Simulation summary

Ca3V17O20 [No. 166]
functional: r²SCAN+U
net magnetization: 0.00 μB/atom

ThOS [P213], (201) surface
functional: r²SCAN+rVV10
specific surface energy: 1.23 J/m2

CaPd3S4 [No. 223], V_S× center
functional: DFT-r2SCAN
M_tot(with vacancy) − M_tot(pristine): 0.00 μ_B

YSc2SbO7 [No. 63]
functional: DFT-r2SCAN
ΔE_f: -3.20 eV per atom

ZnBe3Se4 [No. 31]
functional: r²SCAN+rVV10, without spin-orbit coupling, over all directions
electron effective mass: 0.44 m_e

NdWN3 [No. 29]
functional: DFT-r2SCAN
remark: 4f moments left out
net magnetization: 0.00 μB/atom

Li4Ca3Si2N6 [No. 2]
functional: DFT-HSE06
computed VBM–CBM gap: 4.00 eV

GeSi9 [Pbam], no spin
functional: DFT-HSE06
computed direct gap E_g^dir: 1.39 eV
density ρ: 2.62 g cm⁻³

AuReO4 [No. 63]
functional: DFT-r2SCAN
K_0: 15 GPa

Cs20As4PoS15F8 [No. 8]
functional: HSEsol
volume: 35.7 Å^3/atom

LuZnBe(PO4)F4 [No. 8]
functional: DFT-r2SCAN
net magnetization: 0.00 μB/atom

Cs2CdTe2 [No. 72], (010) slab
functional: r²SCAN+rVV10
E_vac − E_VBM: 3.76 eV

NaSn2As2 [No. 166]
functional: r²SCAN+rVV10
average surface energy γ_avg of the Wulff particle: 0.61 J/m2
Wulff area fraction of the main facet family: 34 %
equilibrium crystal shape (ECS) flatness: 1.11
elongation ratio of the Wulff shape: 1
sphericity of the Wulff shape: 0.94
nanoparticle formation energy (size 5 nm): -0.200 eV per atom

BaIr2Zn2 [No. 139]
functional: DFT-r2SCAN
volume: 20.1 Å^3/atom

YMg2Pd3 [No. 65]
functional: DFT-r2SCAN
density ρ: 7.09 g cm⁻³
formation energy with respect to competing phases: 46 meV atom⁻¹
E_coh per atom: 4.05 eV per atom
electronic density of states at the Fermi level N(E_F): 0.34 per eV per atom

GaAlSiO5 [No. 62], (010) slab
functional: DFT-r2SCAN
E_vac − E_VBM: 8.27 eV

RhPt5Ge2 [I422]
functional: DFT-r2SCAN
net magnetization: 0.00 μB/atom

PbAl2O4 [Ama2], (100) surface
functional: DFT-r2SCAN
E_vac − E_VBM: 5.90 eV

LiNbSiO5 [No. 14]
functional: DFT-r2SCAN
ΔE_f: -2.88 eV per atom

K3Ge13Si4 [No. 227]
functional: DFT-r2SCAN
shear elastic modulus: 31 GPa
E-modulus: 77 GPa

V2FePd3 [P4/mmm]
functional: DFT-r2SCAN
net magnetization: 0.00 μB/atom

Zr4BN [No. 12], (201) slab
functional: DFT-r2SCAN
E_vac − E_F: 3.79 eV

V5Se8 [No. 2]
functional: DFT-PBEsol
computed VBM–CBM gap: 0.00 eV

Sn3VMo3SbO16 [Cmm2]
functional: DFT-r2SCAN
density ρ: 6.44 g cm⁻³
formation energy with respect to competing phases: 58 meV atom⁻¹
E_coh per atom: 5.27 eV per atom
electronic density of states at the Fermi level N(E_F): 0.05 per eV per atom